Q: What does DFT (LDA) give for Mg₄ZnSeTe₄ in Cm, monoclinic (+0.75% biaxial strain parallel to (001))?
A: The electron effective mass is 0.15 m₀.

Q: What does EAM (force field) give for Fe₈Co₃Pt₂Ni₃ in Amm2, orthorhombic (+0.8% biaxial strain parallel to (100))?
A: The strain energy per atom is 1.170 meV atom⁻¹ and the mean in-plane stress (negative in compression) is 2.012 GPa.

Q: What does DFT-HSE06 give for SnGeSi₆ in I4̄, tetragonal (+2.4% biaxial strain parallel to (100))?
A: The calculated minimum vertical band gap is 1.074 eV, the hole effective mass (harmonic mean over directions) is 0.179 m₀, the strain energy per atom is 12.03 meV atom⁻¹ and the mean in-plane stress (negative in compression) is 3.576 GPa.

Task: estimate the DFT-PBEsol result for Ba₆Ni₅O₁₅ in R32, rhombohedral (+1% biaxial strain parallel to (101̄0)).
Answer: V/N 13.7 A^3/atom

Task: estimate the DFT-r2SCAN result for K2CuAgHf2S6 in Amm2.
Answer: V/N 22.0 A^3/atom

Task: estimate the rev-vdW-DF2 result for HfV₃S₅Te₃ in P3m1, trigonal.
Answer: mean density of states in a window of roughly ±0.4 eV centred on EF 0.677 states/eV per atom, DOS spin polarization near EF -14.93 % and largest local magnetic moment (spin contribution) 0.684 Bohr magnetons

Task: estimate the DFT-r2SCAN result for TaSn2 in P6422.
Answer: mean density of states in a window of roughly ±0.2 eV centred on EF 0.478 states/eV per atom, G_VRH 76.34 GPa, VRH-averaged elastic modulus E 191.0 GPa, energy relative to the Fddd phase 123.1 meV atom⁻¹, ν_VRH 0.251 and polycrystalline P-wave velocity 4.513 km s⁻¹

Task: estimate the PET-OMAD-S (machine-learned potential) result for Bi₃SbS₃ in P2₁/m, monoclinic.
Answer: G_VRH 19.09 GPa, VRH-averaged elastic modulus E 47.53 GPa, ν_VRH 0.245, polycrystalline P-wave velocity 2.900 km s⁻¹, speed of sound (shear waves, polycrystal) 1.685 km s⁻¹ and ΘD (elastic) 179.5 K

Task: estimate the DFT-PBEsol result for vanadium dioxide in Fm3̄m, cubic.
Answer: elastic stiffness coefficient c12 127.0 GPa, elastic stiffness coefficient c44 67.38 GPa, largest local magnetic moment (spin contribution) 1.111 Bohr magnetons, ν_VRH 0.322, polycrystalline P-wave velocity 9.075 km s⁻¹ and speed of sound (shear waves, polycrystal) 4.646 km s⁻¹

Task: estimate the HISS result for DyAgCu₄ in F4̄3m, cubic (lattice fixed to that of UAgCu₄) (remark: doubtful: the run may have ended in a false, metastable or unconverged electronic or spin state).
Answer: magnetic moment 0.78 Bohr magnetons per atom
Experimentally, unstrained DyAgCu4 (AuBe5 type, F-43m) has a saturation moment per atom of 1.47 μB (polycrystal, 4.2 K, extrapolated to infinite field, Faraday magnetization).

Task: estimate the PET-OMat-S+D3(BJ) (machine-learned potential) result for C4Cl3CoO4Pb in R3.
Answer: V/N 20.8 A^3/atom

Task: estimate the DFT-PBEsol result for Cd₂Zn₃Se₃Te₂ in R3m, rhombohedral (under an applied pressure of 2 GPa).
Answer: V/N 26.0 A^3/atom

Q: What does DFT-PBEsol give for ZnMg₅Se₄Te₂ in P3m1, trigonal?
A: The calculated bandgap energy is 0.76 eV.

Q: What does DFT-PBEsol give for Cu2CaSiSSe3 in Cm?
A: The formation energy from the elements is -0.73 eV/atom.

Q: What does TM give for PdNiSb₄ in P4/mmm, tetragonal?
A: The V/N is 21.9 A^3/atom.

Q: What does DFT-PBEsol give for Ta2MoOs in Fm-3m?
A: The elastic stiffness coefficient c44 is 121.8 GPa, the ν_VRH is 0.285, the polycrystalline P-wave velocity is 5.327 km s⁻¹, the speed of sound (shear waves, polycrystal) is 2.919 km s⁻¹ and the ΘD (elastic) is 384.8 K.

Task: estimate the DFT-r2SCAN result for Hf₂Pt₂Co₂ZnGa in P4̄m2, tetragonal.
Answer: magnetic moment 0.38 Bohr magnetons per atom

Q: What does EAM (force field) give for Pt₂Pd₃Cu in P4/mmm, tetragonal ([100] axis strained uniaxially by +0.8%)?
A: The V/N is 14.3 A^3/atom.

Q: What does WC give for Ba4Fe in Pm-3m?
A: The mean density of states in a window of roughly ±0.2 eV centred on EF is 1.077 states/eV per atom, the DOS spin polarization near EF is -21.17 % and the largest local magnetic moment (spin contribution) is 2.668 Bohr magnetons.

Q: What does DFT-HSE06 give for BaLaFeSnO₆ in Pc, monoclinic (remark: not the ground state)?
A: The magnetic moment is 0.50 Bohr magnetons per atom.

Q: What does DFT-r2SCAN give for PtTi4Al5 in P4/m (+2.4% uniaxial strain along [001], other dimensions held)?
A: The mean density of states in a window of roughly ±0.2 eV centred on EF is 0.549 states/eV per atom, the strain energy per atom is 4.235 meV atom⁻¹ and the axial stress under uniaxial loading (tensile positive) is 3.859 GPa.

Task: estimate the DFT-HSE06 result for V2Pt2S6TeSe in Cm (on the lattice of Nb2Pt2S6TeSe) (remark: doubtful: the cells may be in different spin or electronic states, so their differences needn't come from the stated change).
Answer: magnetic moment 0.18 Bohr magnetons per atom

Task: estimate the DFT-PBEsol result for CrIr₅ in Cmmm, orthorhombic (spiral magnetic structure, 120° turn angle).
Answer: magnetic moment 0.00 Bohr magnetons per atom

Q: What does BEEF-vdW give for 4Hc-tantalum diselenide (+2.25% [112̄0]/[0001] shear strain)?
A: The mean density of states in a window of roughly ±0.4 eV centred on EF is 0.660 states/eV per atom, the strain energy per atom is 0.139 meV atom⁻¹ and the shear stress component is 0.078 GPa.